Relaxed structures from a DFT study of interstitial O at the coincidence interface of Al3Sc(111) with O-terminated α-quartz SiO2(0001)

They can include metastable forms and reference structures, such as a clean host or a free molecule. Learned potentials proposed many of the starting structures, and made any amorphous part.

A periodic cell (Al60O49Sc20Si20), relaxed in r2SCAN with the first 24 atoms held:
149
Lattice="8.6688 5.0049 0 -8.6688 5.0049 0 -0.9895 0.6145 26.0755" pbc="T T T"
Si -1.861 3.516 21.544
Si -6.321 6.066 21.567
Si 2.376 6.011 21.687
Si -1.43 8.113 21.749
O 2.099 2.583 21.96
O -2.145 4.993 22.058
O 1.904 7.372 22.425
O -1.345 9.436 22.685
O -1.459 2.54 22.798
O 2.559 5.065 23.048
O -6.461 5.19 22.994
O -0.917 7.055 22.97
Al 2.22 3.282 23.623
Al -2.137 5.674 23.707
Al 2.312 8.431 23.849
Sc 6.624 5.895 24.072
Al -0.446 3.307 24.202
Sc 0.767 5.935 24.161
Al -0.732 8.459 24.285
Al -3.807 3.241 24.42
Al 3.835 5.717 24.376
Sc -4.898 5.806 24.434
Al -7.719 5.936 24.428
Al -3.647 8.241 24.405
Sc -1.073 3.604 0.393
Al 3.323 6.037 0.424
Sc 1.819 8.494 0.444
Al 0.346 1.072 0.509
Al 1.841 3.602 0.497
Al 0.366 6.049 0.496
Al -1.11 8.578 0.476
Al -3.96 3.552 0.637
Al -5.41 6.019 0.581
Al 6.182 6.032 0.57
Al -2.531 6.078 0.616
Sc 4.678 3.511 0.651
Al -1.062 1.889 2.859
Sc 1.82 1.884 2.876
Al -5.424 4.366 2.899
Al -2.501 4.36 2.899
Al 0.36 4.382 2.865
Al 3.235 4.392 2.897
Al 6.153 4.386 2.93
Al -3.961 6.866 2.933
Sc -1.067 6.902 2.88
Al 1.813 6.875 2.868
Sc 4.697 6.862 2.906
Al 0.378 9.395 2.871
Al -2.503 2.715 5.246
Al 0.371 2.719 5.241
Al -6.85 5.216 5.247
Sc 7.608 5.223 5.245
Al 0.384 7.722 5.231
Al 3.253 2.714 5.253
Sc -3.959 5.206 5.258
Al -1.074 5.219 5.254
Sc 1.811 5.223 5.262
Al 4.709 5.222 5.275
Al -2.515 7.713 5.259
Al 3.264 7.705 5.264
Al 0.358 1.019 7.621
Al -3.962 3.51 7.578
Sc -1.079 3.541 7.625
Sc 4.679 3.548 7.625
Al 1.808 3.559 7.618
Al -5.392 6.031 7.59
Al -2.563 6.018 7.636
Al 0.359 6.036 7.625
Al 3.26 6.033 7.647
Al 6.155 6.035 7.604
Al -1.07 8.528 7.562
Sc 1.828 8.518 7.631
Sc 1.858 1.908 9.897
Al 6.263 4.42 9.866
Sc -1.082 6.874 9.924
Al -1.034 1.889 10.045
Al -5.501 4.372 9.964
Al -3.956 6.917 9.968
Sc 4.731 6.9 9.976
Al 0.324 9.372 9.963
Al -2.346 4.372 10.098
Al 0.415 4.398 10.101
Al 3.253 4.424 10.198
Al 1.776 6.844 10.228
O -3.93 3.834 10.921
Al -7.118 5.389 12.086
Al 5.183 5.033 12.201
Al -2.547 7.665 12.151
Al 2.251 2.995 12.471
Al 2.361 7.946 12.539
Sc -4.358 4.991 12.556
Al -0.132 6.72 12.57
Sc -0.916 1.979 12.91
O 0.671 3.338 13.324
O -8.543 5.31 13.397
O -3.378 6.595 13.406
O 5.777 6.289 13.508
O -4.81 3.08 13.577
O 0.976 7.853 13.767
O -0.524 5.598 13.855
O 3.205 3.154 13.963
Si 0.151 4.331 14.506
Si 4.624 6.959 14.47
Si 0.341 9.161 14.538
Si -4.357 7.197 14.564
O 3.59 5.822 14.975
O -0.979 3.268 15.108
O -5.03 5.788 15.091
O -1.051 8.665 15.161
O 1.223 4.744 15.628
O -7.422 4.837 15.693
O -3.494 7.842 15.748
O -3.383 2.658 15.761
Si 2.571 5.434 16.186
Si -6.055 5.458 16.308
Si -2.093 8.338 16.349
Si -1.998 3.18 16.394
O 2.223 6.831 16.937
O -2.157 4.653 17.004
O 6.274 4.711 17.121
O -5.421 4.302 17.224
O 3.208 4.372 17.223
O -6.262 6.813 17.169
O -1.498 7.202 17.328
O -1.449 2.131 17.491
Si 2.816 7.936 17.958
Si 2.811 3.076 18.117
Si -1.674 5.777 18.073
Si 6.997 5.681 18.185
O 4.15 7.354 18.64
O -0.253 10.025 18.562
O -0.24 5.35 18.661
O 1.524 3.438 19.012
O -4.596 7.739 19.068
O 1.696 8.274 19.062
O -2.79 5.865 19.231
O 6.052 5.787 19.495
Si 0.583 9.244 19.707
Si 0.465 4.389 19.763
Si 4.853 6.77 19.967
Si -3.766 6.805 20.115
O -0.653 3.466 20.454
O -0.387 8.255 20.534
O -7.399 5.397 20.58
O -3.205 2.946 20.844
O 1.177 5.377 20.83
O 3.739 5.988 20.839
O -4.826 5.89 20.936
O -2.866 7.734 21.107

A periodic cell (Al60O49Sc20Si20), relaxed in r2SCAN with the first 24 atoms held:
149
Lattice="8.6688 5.0049 0 -8.6688 5.0049 0 -0.9895 0.6145 26.0755" pbc="T T T"
Si -1.861 3.516 21.544
Si -6.321 6.066 21.567
Si 2.376 6.011 21.687
Si -1.43 8.113 21.749
O 2.099 2.583 21.96
O -2.145 4.993 22.058
O 1.904 7.372 22.425
O -1.345 9.436 22.685
O -1.459 2.54 22.798
O 2.559 5.065 23.048
O -6.461 5.19 22.994
O -0.917 7.055 22.97
Al 2.22 3.282 23.623
Al -2.137 5.674 23.707
Al 2.312 8.431 23.849
Sc 6.624 5.895 24.072
Al -0.446 3.307 24.202
Sc 0.767 5.935 24.161
Al -0.732 8.459 24.285
Al -3.807 3.241 24.42
Al 3.835 5.717 24.376
Sc -4.898 5.806 24.434
Al -7.719 5.936 24.428
Al -3.647 8.241 24.405
Sc -1.108 3.623 0.383
Al 3.291 6.056 0.416
Sc 1.783 8.512 0.443
Al 0.314 1.09 0.502
Al 1.803 3.621 0.498
Al 0.329 6.068 0.49
Al -1.144 8.597 0.473
Sc 4.64 3.528 0.642
Al -3.998 3.564 0.626
Al -5.444 6.038 0.578
Al 6.149 6.047 0.571
Al -2.574 6.095 0.623
Al 0.294 4.415 2.846
Al -1.131 1.921 2.851
Sc 1.755 1.919 2.877
Al -5.488 4.398 2.888
Al -2.573 4.392 2.888
Al 3.172 4.423 2.885
Al 6.089 4.42 2.925
Al -4.026 6.901 2.929
Sc -1.134 6.935 2.876
Al 1.746 6.912 2.858
Sc 4.627 6.894 2.894
Al 0.306 9.43 2.863
Al -2.613 2.756 5.232
Al 0.276 2.765 5.232
Al -6.949 5.259 5.233
Sc -4.056 5.253 5.245
Al -1.168 5.267 5.232
Sc 1.709 5.268 5.23
Sc 7.509 5.272 5.248
Al 0.282 7.768 5.226
Al 3.167 7.75 5.245
Al 3.165 2.764 5.253
Al 4.608 5.26 5.257
Al -2.611 7.762 5.259
Al 0.23 1.091 7.63
Al -4.088 3.6 7.59
Sc -1.2 3.607 7.56
Al 1.68 3.628 7.611
Sc 4.572 3.598 7.625
Al -5.539 6.089 7.578
Al -2.659 6.084 7.616
Al 0.237 6.101 7.625
Al 3.125 6.093 7.601
Al 6.022 6.11 7.6
Al -1.188 8.611 7.594
Sc 1.697 8.586 7.588
Sc 1.692 1.991 9.938
Al -5.585 4.415 9.916
Al 6.114 4.528 9.907
Al -4.125 6.826 9.924
Sc 4.505 6.972 9.94
Al -1.201 1.983 9.995
Al -2.582 4.382 10.014
Al 0.205 4.475 10.039
Al 3.04 4.46 10.005
Sc -1.265 6.988 9.985
Al 0.244 9.486 9.992
Al 1.591 6.902 10.103
Al -6.928 5.428 12.12
Al 4.956 5.465 12.143
Al -2.874 7.661 12.148
Sc -4.128 4.845 12.373
Al 2.615 7.866 12.424
Al 2.624 3.053 12.638
Al -0.192 6.868 12.589
O 4.486 3.834 12.656
Sc -0.665 2.03 12.854
O 0.862 3.51 13.215
O -8.328 5.362 13.443
O -3.412 6.445 13.415
O 5.906 6.296 13.526
O -4.655 3.147 13.631
O 1.126 7.869 13.633
O -0.495 5.668 13.827
O 2.995 2.595 14.32
Si 0.261 4.417 14.432
Si 4.778 6.995 14.501
Si 0.609 9.169 14.529
Si -4.251 7.008 14.71
O 3.712 5.866 14.99
O -0.813 3.292 15.055
O -0.757 8.699 15.225
O -3.283 8.022 15.494
O -7.043 4.774 15.614
O 1.314 4.855 15.558
O -4.515 5.683 15.609
O -3.216 2.656 15.797
Si 2.662 5.481 16.176
Si -1.948 8.402 16.28
Si -1.811 3.183 16.374
Si -5.846 5.439 16.483
O 2.285 6.872 16.929
O -1.994 4.642 16.999
O 6.378 4.76 17.07
O 3.246 4.381 17.207
O -6.254 6.815 17.237
O -1.503 7.225 17.289
O -1.271 2.132 17.483
O -5.423 4.332 17.559
Si 2.815 3.112 18.128
Si -1.652 5.815 18.06
Si 2.838 7.877 18.069
Si 7.107 5.685 18.169
O -0.166 9.959 18.534
O -0.234 5.451 18.722
O 4.177 7.222 18.659
O 1.517 3.506 18.992
O -4.605 7.795 19.107
O -2.814 5.895 19.179
O 1.704 8.114 19.191
O 6.155 5.784 19.488
Si 0.621 9.188 19.723
Si 0.454 4.426 19.767
Si 4.906 6.701 19.989
Si -3.771 6.818 20.106
O -0.658 3.483 20.445
O -0.403 8.252 20.535
O -7.379 5.366 20.579
O -3.195 2.913 20.852
O 1.17 5.375 20.862
O -4.823 5.899 20.936
O 3.773 5.948 20.878
O -2.866 7.722 21.118

A periodic cell (Al60O49Sc20Si20), relaxed in r2SCAN with the first 24 atoms held:
149
Lattice="8.6688 5.0049 0 -8.6688 5.0049 0 -0.9895 0.6145 26.0755" pbc="T T T"
Si -1.861 3.516 21.544
Si -6.321 6.066 21.567
Si 2.376 6.011 21.687
Si -1.43 8.113 21.749
O 2.099 2.583 21.96
O -2.145 4.993 22.058
O 1.904 7.372 22.425
O -1.345 9.436 22.685
O -1.459 2.54 22.798
O 2.559 5.065 23.048
O -6.461 5.19 22.994
O -0.917 7.055 22.97
Al 2.22 3.282 23.623
Al -2.137 5.674 23.707
Al 2.312 8.431 23.849
Sc 6.624 5.895 24.072
Al -0.446 3.307 24.202
Sc 0.767 5.935 24.161
Al -0.732 8.459 24.285
Al -3.807 3.241 24.42
Al 3.835 5.717 24.376
Sc -4.898 5.806 24.434
Al -7.719 5.936 24.428
Al -3.647 8.241 24.405
Sc -1.079 3.602 0.396
Al 3.317 6.036 0.427
Sc 1.812 8.493 0.442
Al 0.338 1.071 0.509
Al 1.835 3.599 0.499
Al 0.361 6.048 0.499
Al -1.116 8.577 0.477
Al -3.968 3.548 0.638
Sc 4.67 3.51 0.649
Al -5.417 6.018 0.582
Al 6.174 6.03 0.574
Al -2.539 6.076 0.619
Al -1.077 1.891 2.861
Sc 1.804 1.885 2.877
Al -5.438 4.365 2.9
Al -2.515 4.36 2.899
Al 0.349 4.381 2.866
Al 3.223 4.39 2.897
Al 6.139 4.383 2.931
Al -3.971 6.864 2.933
Sc -1.078 6.899 2.88
Al 1.802 6.876 2.872
Sc 4.685 6.861 2.916
Al 0.36 9.395 2.868
Al 0.35 2.719 5.245
Al 3.242 2.715 5.246
Al -6.874 5.214 5.237
Al -1.086 5.22 5.247
Sc 7.576 5.224 5.248
Al 0.367 7.726 5.231
Al -2.524 2.72 5.256
Sc -3.976 5.2 5.261
Sc 1.805 5.226 5.269
Al 4.689 5.218 5.281
Al -2.527 7.707 5.262
Al 3.253 7.707 5.277
Al 0.308 1.019 7.61
Al -3.981 3.531 7.64
Sc 4.668 3.528 7.614
Sc -1.099 3.563 7.617
Al 1.782 3.559 7.603
Al -5.445 6.037 7.569
Al -2.579 6.019 7.627
Al 0.335 6.046 7.614
Al 6.096 6.057 7.634
Al -1.085 8.547 7.58
Sc 1.804 8.529 7.607
Al 3.208 6.025 7.727
Sc 1.78 1.925 9.869
Al 6.246 4.441 9.87
Al -5.44 4.46 9.88
Sc -1.11 6.862 9.939
Al -1.107 1.858 9.966
Al -3.999 6.834 9.953
Al 0.352 9.362 9.979
Al 0.366 4.404 10.06
Al 1.694 6.832 10.135
Sc 4.607 6.916 10.081
Al -2.45 4.28 10.161
Al 3.299 4.302 10.152
O 2.799 6.797 11.586
Al -7.05 5.418 12.069
Al -2.588 7.648 12.149
Al 5.178 4.974 12.232
Al 2.256 3.016 12.442
Sc -4.142 4.969 12.402
Al -0.176 6.748 12.569
Al 2.515 8.119 12.664
Sc -0.92 2.004 12.801
O 0.66 3.371 13.272
O -8.522 5.35 13.377
O -3.38 6.572 13.411
O 5.772 6.26 13.474
O -4.654 3.194 13.652
O 1.014 7.871 13.688
O 3.194 3.135 13.941
O -0.514 5.625 13.859
Si 0.158 4.341 14.484
Si 4.685 6.97 14.484
Si 0.367 9.181 14.494
Si -4.364 7.187 14.558
O 3.584 5.869 14.938
O -0.948 3.28 15.115
O -1.007 8.642 15.12
O -5.005 5.825 15.181
O 1.246 4.751 15.59
O -7.395 4.825 15.666
O -3.476 7.909 15.683
O -3.306 2.562 15.814
Si 2.588 5.44 16.16
Si -6.061 5.464 16.341
Si -2.071 8.353 16.304
Si -1.941 3.165 16.415
O 2.232 6.821 16.937
O -2.149 4.637 17.015
O 6.329 4.735 17.076
O 3.219 4.359 17.184
O -6.311 6.804 17.218
O -5.438 4.298 17.254
O -1.518 7.201 17.291
O -1.369 2.138 17.524
Si 2.82 7.92 17.969
Si 2.8 3.091 18.114
Si -1.686 5.789 18.061
Si 7.033 5.677 18.179
O 4.16 7.337 18.637
O -0.232 9.994 18.562
O -0.254 5.386 18.671
O 1.525 3.491 19.005
O -4.608 7.761 19.071
O 1.708 8.238 19.088
O -2.806 5.885 19.214
O 6.063 5.772 19.476
Si 0.598 9.223 19.715
Si 0.453 4.417 19.763
Si 4.864 6.752 19.961
Si -3.774 6.821 20.109
O -0.653 3.478 20.453
O -0.382 8.245 20.541
O -7.393 5.387 20.581
O -3.196 2.928 20.842
O 1.165 5.391 20.841
O 3.742 5.979 20.838
O -4.826 5.899 20.934
O -2.868 7.74 21.106

A periodic cell (Al60O49Sc20Si20), relaxed in r2SCAN with the first 24 atoms held:
149
Lattice="8.6688 5.0049 0 -8.6688 5.0049 0 -0.9895 0.6145 26.0755" pbc="T T T"
Si -1.861 3.516 21.544
Si -6.321 6.066 21.567
Si 2.376 6.011 21.687
Si -1.43 8.113 21.749
O 2.099 2.583 21.96
O -2.145 4.993 22.058
O 1.904 7.372 22.425
O -1.345 9.436 22.685
O -1.459 2.54 22.798
O 2.559 5.065 23.048
O -6.461 5.19 22.994
O -0.917 7.055 22.97
Al 2.22 3.282 23.623
Al -2.137 5.674 23.707
Al 2.312 8.431 23.849
Sc 6.624 5.895 24.072
Al -0.446 3.307 24.202
Sc 0.767 5.935 24.161
Al -0.732 8.459 24.285
Al -3.807 3.241 24.42
Al 3.835 5.717 24.376
Sc -4.898 5.806 24.434
Al -7.719 5.936 24.428
Al -3.647 8.241 24.405
Sc -1.072 3.585 0.39
Al 3.323 6.016 0.424
Sc 1.822 8.475 0.435
Al 0.347 1.054 0.503
Al 1.845 3.579 0.487
Al 0.369 6.03 0.491
Al -1.108 8.56 0.472
Al -3.96 3.533 0.632
Sc 4.68 3.49 0.641
Al -5.407 6 0.58
Al 6.183 6.013 0.566
Al -2.527 6.06 0.609
Al -1.062 1.86 2.848
Al 0.364 4.349 2.848
Sc 1.82 1.854 2.865
Al -5.421 4.335 2.891
Al -2.502 4.329 2.887
Al 3.239 4.356 2.883
Al 6.155 4.35 2.915
Al -3.957 6.833 2.927
Al 1.818 6.845 2.856
Sc 4.699 6.827 2.896
Sc -1.063 6.867 2.866
Al 0.378 9.364 2.853
Al -2.503 2.669 5.228
Al 0.377 2.672 5.226
Al 3.263 2.666 5.238
Al -6.849 5.167 5.222
Al -1.064 5.173 5.227
Sc 1.823 5.176 5.23
Sc 7.605 5.177 5.221
Al -2.507 7.662 5.249
Al 0.387 7.676 5.214
Sc -3.956 5.153 5.256
Al 4.71 5.163 5.257
Al 3.275 7.658 5.255
Al -1.056 8.485 7.548
Al 0.357 0.96 7.582
Al -3.962 3.487 7.635
Sc -1.081 3.491 7.577
Al 1.804 3.513 7.59
Sc 4.688 3.475 7.621
Al -5.413 5.971 7.567
Al -2.54 5.963 7.602
Al 0.368 5.988 7.588
Al 3.26 5.984 7.646
Al 6.148 5.981 7.576
Sc 1.825 8.473 7.585
Al 6.282 4.326 9.848
Al -1.032 1.769 9.923
Sc 1.854 1.858 9.86
Sc -1.085 6.787 9.889
Sc 4.766 6.825 9.946
Al -5.463 4.246 9.971
Al 0.384 4.332 9.961
Al -3.935 6.734 9.955
Al 0.366 9.292 9.958
Al -2.402 4.23 10.2
Al 3.321 4.347 10.154
Al 1.814 6.684 10.246
Al -7.135 5.433 12.09
O 1.617 6.623 12.113
Al 5.283 5.006 12.201
Al -2.475 7.603 12.161
Al 2.201 3.054 12.39
Sc -4.213 4.884 12.419
Sc -0.943 2.154 12.753
Al -0.038 6.835 12.833
Al 2.354 8.097 12.752
O 0.64 3.499 13.238
O -8.566 5.511 13.412
O -3.41 6.541 13.359
O 5.827 6.279 13.481
O -4.74 3.078 13.598
O 3.198 3.159 13.844
O 0.939 8.091 13.955
O -0.517 5.703 14.067
Si 0.184 4.371 14.543
Si 4.694 6.938 14.467
Si -4.393 7.194 14.49
Si 0.26 9.419 14.617
O 3.654 5.812 14.979
O -0.902 3.27 15.139
O -5.084 5.855 15.125
O -1.145 8.912 15.192
O 1.324 4.689 15.628
O -3.529 7.911 15.642
O -3.316 2.635 15.755
O -7.529 5.091 15.788
Si 2.631 5.445 16.192
Si -2.166 8.394 16.328
Si -1.941 3.16 16.403
Si -6.086 5.553 16.357
O 2.246 6.847 16.913
O -2.136 4.619 17.035
O -5.475 4.327 17.198
O 6.173 4.68 17.231
O -1.542 7.197 17.218
O 3.266 4.431 17.274
O -6.212 6.874 17.267
O -1.42 2.09 17.491
Si 2.815 7.957 17.944
Si -1.701 5.812 18.042
Si 2.825 3.16 18.175
Si 6.979 5.665 18.215
O 4.159 7.398 18.635
O -0.275 9.993 18.573
O -0.276 5.442 18.693
O 1.5 3.532 19.003
O 1.696 8.264 19.061
O -2.838 5.932 19.179
O -4.619 7.84 19.172
O 6.065 5.832 19.54
Si 0.584 9.232 19.71
Si 0.428 4.45 19.766
Si 4.843 6.802 19.969
Si -3.781 6.835 20.13
O -0.674 3.486 20.433
O -0.381 8.243 20.542
O -7.397 5.392 20.578
O 3.72 5.999 20.815
O -3.23 2.965 20.874
O 1.145 5.395 20.866
O -4.825 5.89 20.939
O -2.868 7.729 21.135

A periodic cell (Al60O49Sc20Si20), relaxed in r2SCAN with the first 24 atoms held:
149
Lattice="8.6688 5.0049 0 -8.6688 5.0049 0 -0.9895 0.6145 26.0755" pbc="T T T"
Si -1.861 3.516 21.544
Si -6.321 6.066 21.567
Si 2.376 6.011 21.687
Si -1.43 8.113 21.749
O 2.099 2.583 21.96
O -2.145 4.993 22.058
O 1.904 7.372 22.425
O -1.345 9.436 22.685
O -1.459 2.54 22.798
O 2.559 5.065 23.048
O -6.461 5.19 22.994
O -0.917 7.055 22.97
Al 2.22 3.282 23.623
Al -2.137 5.674 23.707
Al 2.312 8.431 23.849
Sc 6.624 5.895 24.072
Al -0.446 3.307 24.202
Sc 0.767 5.935 24.161
Al -0.732 8.459 24.285
Al -3.807 3.241 24.42
Al 3.835 5.717 24.376
Sc -4.898 5.806 24.434
Al -7.719 5.936 24.428
Al -3.647 8.241 24.405
Sc -1.077 3.584 0.389
Al 3.317 6.016 0.42
Sc 1.816 8.473 0.43
Al 0.341 1.052 0.498
Al 1.837 3.579 0.486
Al 0.362 6.029 0.487
Al -1.114 8.559 0.468
Al -3.967 3.531 0.626
Sc 4.672 3.488 0.636
Al -5.412 5.998 0.576
Al 6.177 6.012 0.561
Al -2.533 6.059 0.606
Al -1.072 1.858 2.843
Al 0.353 4.345 2.844
Al 1.807 6.837 2.845
Al 0.367 9.359 2.843
Sc 1.809 1.849 2.858
Al -5.434 4.33 2.879
Al -2.51 4.325 2.88
Al 6.144 4.348 2.907
Al 3.23 4.352 2.878
Al -3.969 6.83 2.915
Sc 4.69 6.825 2.89
Sc -1.075 6.862 2.859
Al -2.515 2.667 5.224
Al 0.359 2.671 5.219
Al 3.245 2.664 5.229
Sc -3.979 5.146 5.231
Al -6.867 5.166 5.209
Al -1.082 5.168 5.221
Sc 1.808 5.17 5.225
Sc 7.592 5.177 5.207
Al -2.53 7.661 5.231
Al 0.371 7.671 5.195
Al 3.259 7.652 5.238
Al 4.697 5.164 5.252
Al -1.077 8.485 7.514
Al 0.331 0.959 7.581
Al -3.981 3.466 7.605
Sc -1.091 3.496 7.594
Al 1.795 3.5 7.586
Sc 4.669 3.474 7.609
Al -5.436 5.963 7.554
Al -2.584 5.951 7.561
Al 0.368 5.979 7.569
Al 3.244 5.978 7.634
Al 6.137 5.979 7.571
Sc 1.798 8.466 7.551
Al 6.262 4.324 9.827
Sc -1.136 6.77 9.799
Sc 1.817 1.834 9.864
Al -5.469 4.242 9.901
Al -3.986 6.743 9.934
Al 0.331 9.272 9.917
Al -1.058 1.79 9.974
Al 0.358 4.346 10.002
Sc 4.748 6.805 9.952
Al -2.483 4.238 10.091
Al 3.279 4.341 10.15
Al 1.822 6.763 10.257
Al -7.098 5.293 12.066
Al -2.455 7.506 12.13
Al 5.293 4.915 12.221
O 1.649 6.644 12.154
Al -0.096 6.212 12.25
Al 2.242 2.939 12.388
Sc -4.216 4.814 12.363
Sc -0.869 1.947 12.854
Al 2.325 8.016 13.001
O 0.706 3.299 13.309
O -8.487 5.316 13.407
O -3.389 6.446 13.35
O -4.614 3.002 13.491
O 5.869 6.146 13.54
O 3.304 3.169 13.779
O -0.453 5.562 13.831
O 1.373 8.159 14.446
Si 0.206 4.294 14.509
Si 4.729 6.887 14.464
Si -4.356 7.156 14.471
Si 0.39 9.369 14.748
O 3.611 5.838 14.972
O -0.925 3.256 15.129
O -5.15 5.89 15.127
O -1.051 8.807 15.183
O 1.291 4.69 15.621
O -3.468 7.867 15.605
O -3.319 2.613 15.754
O -7.656 5.348 15.888
Si 2.606 5.436 16.191
Si -2.117 8.372 16.303
Si -1.953 3.165 16.404
Si -6.133 5.595 16.381
O -2.15 4.633 17.016
O 2.21 6.775 16.998
O -5.558 4.278 17.104
O 6.213 4.698 17.15
O 3.287 4.397 17.224
O -1.537 7.202 17.255
O -6.125 6.847 17.381
O -1.428 2.116 17.508
Si 2.785 7.951 17.939
Si -1.716 5.809 18.049
Si 2.861 3.187 18.208
Si 6.97 5.669 18.188
O 4.155 7.453 18.631
O -0.294 10.004 18.587
O -0.301 5.428 18.709
O 1.526 3.574 19.009
O 1.693 8.29 19.071
O -2.867 5.932 19.173
O -4.587 7.919 19.224
O 6.019 5.813 19.491
Si 0.572 9.246 19.716
Si 0.427 4.454 19.777
Si 4.831 6.811 19.947
Si -3.783 6.848 20.137
O -0.663 3.477 20.445
O -0.388 8.244 20.54
O -7.415 5.401 20.593
O 3.705 6.01 20.795
O -3.219 2.95 20.868
O 1.129 5.403 20.882
O -4.835 5.893 20.925
O -2.867 7.713 21.16

A periodic cell (Al60O49Sc20Si20), relaxed in r2SCAN with the first 24 atoms held:
149
Lattice="8.6688 5.0049 0 -8.6688 5.0049 0 -0.9895 0.6145 26.0755" pbc="T T T"
Si -1.861 3.516 21.544
Si -6.321 6.066 21.567
Si 2.376 6.011 21.687
Si -1.43 8.113 21.749
O 2.099 2.583 21.96
O -2.145 4.993 22.058
O 1.904 7.372 22.425
O -1.345 9.436 22.685
O -1.459 2.54 22.798
O 2.559 5.065 23.048
O -6.461 5.19 22.994
O -0.917 7.055 22.97
Al 2.22 3.282 23.623
Al -2.137 5.674 23.707
Al 2.312 8.431 23.849
Sc 6.624 5.895 24.072
Al -0.446 3.307 24.202
Sc 0.767 5.935 24.161
Al -0.732 8.459 24.285
Al -3.807 3.241 24.42
Al 3.835 5.717 24.376
Sc -4.898 5.806 24.434
Al -7.719 5.936 24.428
Al -3.647 8.241 24.405
Sc -1.082 3.576 0.387
Al 3.313 6.007 0.417
Sc 1.811 8.464 0.428
Al 0.335 1.043 0.494
Al 1.832 3.57 0.482
Al 0.356 6.02 0.484
Al -1.12 8.551 0.466
Al -3.973 3.522 0.621
Sc 4.665 3.478 0.628
Al -5.416 5.987 0.573
Al 6.171 6.004 0.558
Al -2.537 6.051 0.603
Al -1.081 1.839 2.836
Sc 1.801 1.832 2.85
Al 0.348 4.33 2.833
Al 1.796 6.823 2.842
Al 0.358 9.342 2.839
Al -5.445 4.314 2.87
Al -2.521 4.309 2.872
Al 3.224 4.336 2.871
Al 6.134 4.332 2.898
Al -3.977 6.819 2.906
Sc -1.084 6.845 2.857
Sc 4.681 6.811 2.884
Al -2.537 2.641 5.22
Al 0.347 2.645 5.204
Al 3.233 2.64 5.217
Al -6.882 5.14 5.204
Sc -3.992 5.127 5.21
Al -1.095 5.142 5.213
Sc 1.798 5.147 5.21
Al 4.685 5.145 5.241
Sc 7.575 5.151 5.194
Al -2.544 7.641 5.219
Al 0.357 7.65 5.197
Al 3.237 7.637 5.232
Al -5.437 5.927 7.539
Al -2.596 5.919 7.542
Al -1.111 8.468 7.518
Al 0.299 0.935 7.562
Al -4.004 3.438 7.58
Sc 4.654 3.444 7.592
Sc -1.094 3.463 7.569
Al 1.783 3.461 7.554
Al 0.363 5.942 7.554
Al 3.237 5.965 7.608
Al 6.125 5.951 7.568
Sc 1.759 8.446 7.576
Sc 1.798 1.771 9.82
Sc -1.117 6.738 9.768
Al -5.471 4.207 9.897
Al 6.124 4.252 9.868
Al -3.991 6.728 9.929
Al 0.299 9.278 9.943
Al -1.094 1.818 9.976
Al -2.543 4.228 9.951
Al 0.349 4.285 9.99
Al 3.195 4.295 10.049
Sc 4.724 6.754 9.96
Al 1.817 6.745 10.238
Al -6.985 5.309 12.127
O 1.646 6.648 12.139
Al -2.352 7.354 12.104
Al -0.042 6.038 12.233
Al 2.204 2.926 12.318
Al 4.646 4.403 12.331
Sc -4.116 4.676 12.322
Sc 7.299 5.13 12.326
Al 2.386 7.967 13.02
O -3.319 6.306 13.348
O -4.519 2.863 13.387
O -8.339 5.167 13.444
O 5.531 5.666 13.416
O 3.686 3.285 13.47
O 1.081 3.424 13.498
O -0.492 5.452 13.799
Si 4.734 6.712 14.392
Si -4.251 7.142 14.392
O 1.538 8.103 14.531
Si 0.27 4.268 14.564
Si 0.514 9.284 14.82
O 3.513 5.863 15.012
O -5.278 6.081 15.047
O -0.958 8.739 15.196
O -0.738 3.232 15.298
O -3.411 7.87 15.535
O -3.149 2.436 15.581
O 1.186 4.881 15.758
O -7.621 5.286 15.973
Si 2.54 5.545 16.272
Si -2.062 8.314 16.291
Si -1.897 3.085 16.383
Si -6.11 5.673 16.389
O -2.248 4.529 17.027
O -5.43 4.388 17.097
O 6.241 4.619 17.149
O 2.229 6.91 17.064
O -1.551 7.097 17.208
O 3.263 4.497 17.282
O -6.12 6.928 17.372
O -1.474 2.064 17.557
Si -1.754 5.714 18.02
Si 2.867 8.076 17.962
Si 2.873 3.247 18.229
Si 6.949 5.614 18.203
O 4.223 7.516 18.631
O -0.309 9.968 18.608
O -0.331 5.365 18.689
O 1.549 3.575 19.067
O 1.793 8.424 19.11
O -2.881 5.906 19.163
O -4.558 7.936 19.213
O 5.979 5.75 19.495
Si 0.582 9.266 19.745
Si 0.421 4.45 19.789
Si 4.838 6.804 19.94
Si -3.779 6.843 20.12
O -0.657 3.465 20.461
O -7.468 5.447 20.632
O -0.355 8.231 20.56
O 3.681 6.021 20.765
O -3.21 2.919 20.888
O 1.109 5.42 20.892
O -4.846 5.894 20.902
O -2.856 7.698 21.149
